Computed values

Formula & Symmetry & System & Theory & Remark & ΔE_sub [eV] \\
\hline
3R-CuAlO2 & - & Zn_{Al}, 1 in every 7 substituted & DFT (PBEsol) & - & 4.72 \\
Pd2 Sb1 Ti1 & No. 123 & Ge_{Sb}, 1 in every 8 substituted & DFT (r2SCAN) & - & 0.16 \\
Ru1 Zr5 & No. 123 & Hf_{Zr} (site 3 of 3), 1 in every 20 substituted & hybrid DFT (HSE06) & - & 0.06 \\
Al1 Ba1 Cu1 Si2 & No. 119 & Sn_{Si}, 1 in every 10 substituted & hybrid DFT (HSE06) & - & 0.02 \\
C5 Hf1 Ta2 V2 & No. 160 & N_{C} (next to 3 Hf and 3 Ta), 1 in every 20 substituted & r2SCAN+SOC & - & -1.27 \\
AgCuCdSiTe4 & I-4 & Ga substituting for Cd, 1 in 5 & AM05 & doubtful: it includes the strain energy of another functional's geometry & 0.61 \\
Ga4Al4N7P & Pm & Pb substituting for Al (site 1 of 4), 1 in 8 & hybrid DFT (HSE06) & doubtful: it includes the strain energy of another functional's geometry & 5.88 \\
Cd2 Se4 Sn1 & No. 121 & Sb_{Se}, 1 in every 20 substituted & r2SCAN+rVV10 & doubtful: it includes the strain energy of another functional's geometry & 1.89 \\
Cd4 S4 Se1 Zn1 & No. 44 & In_{Cd} (site 4 of 4), 1 in every 12 substituted & DFT (PBEsol) & - & 0.91 \\
Co6 Mg1 P4 & No. 187 & Sb_{P} (9-fold site), 1 in every 12 substituted & hybrid DFT (HSE06) & doubtful: it includes the strain energy of another functional's geometry & 3.15 \\
Ca3 Ge2 In4 & No. 157 & Al_{In} (12-fold site), 1 in every 12 substituted & MACE-MPA-0 (machine-learned potential) & - & 0.05 \\
Ba1 Ga4 Ir2 Rh1 & No. 166 & Co_{Ir}, 1 in every 8 substituted & PET-OMat-S (machine-learned potential) & - & 0.79 \\
purple plague (AuAl2) & No. 225 & Ga_{Al}, 1 in every 16 substituted & DFT (r2SCAN) & - & 0.41 \\
S2 Se2 Sn1 Zr1 & No. 164 & Sb_{Sn}, 1 in every 4 substituted & r2SCAN+D3(BJ) & - & 1.19 \\
Co2 Ir1 Sc4 & No. 166 & Al_{Co}, 1 in every 8 substituted & hybrid DFT (HSE06) & - & -1.07 \\
S3 Ti1 & No. 11 & Te_{S} (site 2 of 3), 1 in every 24 substituted & SCAN+rVV10 & - & 0.94 \\
Cd4 F6 O1 & No. 137 & H_{F} (site 1 of 2), 1 in every 24 substituted & DFT (LDA) & doubtful: it includes the strain energy of another functional's geometry & 3.83 \\
Zr2Si & I4/mcm & Na substituting for Si, 1 in 8 & r2SCAN+SOC & - & 5.11 \\
La1 P1 Sc1 & No. 139 & Lu_{Sc}, 1 in every 10 substituted & PET-OMAD-S (machine-learned potential) & - & 0.28 \\
chalcopyrite MgGeAs2 & - & Ga_{Ge}, 1 in every 8 substituted & PBEsol+D3(BJ) & doubtful: it includes the strain energy of another functional's geometry & 0.29 \\
chalcopyrite LiAlTe2 & - & Cd_{Al}, 1 in every 16 substituted & MACE-MPA-0 (machine-learned potential) & - & 0.69 \\
C2 N2 Nb3 Ti1 & No. 160 & Se_{C} (next to 3 Nb and 3 Ti), 1 in every 8 substituted & SevenNet-0 (machine-learned potential) & - & 1.67 \\
ZrGa2-type TiAl2 & - & Cu_{Al} (site 3 of 3), 1 in every 24 substituted & SevenNet-0 (machine-learned potential) & - & 0.46 \\
Rh2 Y1 Zn3 & No. 191 & Al_{Zn}, 1 in every 18 substituted & WC & doubtful: it includes the strain energy of another functional's geometry & -0.72 \\